First-principles data

HgZnS₂(112̄0) surface (P3m1), 3.9 Å film / HSE06@PBE / E_vac − E_VBM: 6.80 eV
B3As2Sb (P3m1), (11-20) surface, 7.0 Å film / PW91 / E_vac − E_VBM: 5.08 eV
stishovite (SiO2) (P42/mnm), Ag substituting for Si, 1 in 8 / DFT-r2SCAN (remark: doubtful: it includes the strain energy of another functional's geometry) / substitutional energy: 11.21 eV
Li₂ScBiS₄(010) surface (C2/m), 7.6 Å film / DFT-PBE / average nearest-neighbor distance: 2.434 angstrom / slab thickness between the outermost nuclei: 5.979 angstrom / shortest interatomic distance d_min: 2.366 angstrom
Al₃PAs₂(112̄0) surface (P3m1), 5.9 Å film / HSE03 / E_vac − E_VBM: 5.77 eV
Tl₃AsSe₂S (Cm) / DFT-PBE / electron band mass: 0.55 m_e
Li₅Bi(101̄0) surface (R32), 7.6 Å film / DFT-PBE / work function Φ: 2.95 eV
Cu₃In₂AlO₆ (P3̄m1) / DFT-PBEsol / length of lattice vector a: 3.150 angstrom / c: 17.34 angstrom
HfTiSi₂, (100)-cut slab, about 7 Å thick (on the ordered crystal's own axes), with Ta for the outermost Ti / r²SCAN+rVV10 / DOS near EF (about ±0.2 eV): 0.566 states/eV per atom
PtCoOSe (R3m) / MACE-MPA-0 (machine-learned potential) (remark: doubtful: it relaxed to a cell whose proportions differ from the given one's by over 8%) / volume per atom: 14.9 A^3/atom
L12 AlFe₃(111) surface, 4.2 Å film / r²SCAN+rVV10 / work function Φ: 4.91 eV
Nb₃VN₄ (P6̄m2), C_N (next to 6 Nb), 25% C / DFT-r2SCAN / DOS near EF (about ±0.4 eV): 0.341 states/eV per atom
TaNbW₂ (P2/m) / DFT-PBE (remark: doubtful: it includes the strain energy of another functional's geometry) / ΔEf: -0.04 eV per atom
MgCd3SSeTe2 (Pmm2) / LAK (remark: doubtful: it includes the strain energy of another functional's geometry) / mixing energy relative to Cd₄SSeTe₂ and Mg₄SSeTe₂ in the Pmm2 structure: -5.794 meV per atom
InAl₂As₃ (P3m1), Sn_Al (site 1 of 2), under -1% of biaxial strain in the (0001) plane ({111} on the underlying cubic axes), 1 in 8 / DFT-PBEsol (remark: doubtful) / cell spin magnetic moment: 0.196 μB / largest atomic spin magnetic moment: 0.023 μB
K₂PdCl₆ (Fm3̄m) / DFT-PBE / calculated largest energy gap near the Fermi level: 3.554 eV / calculated HOMO-LUMO energy gap ΔEHL: 1.182 eV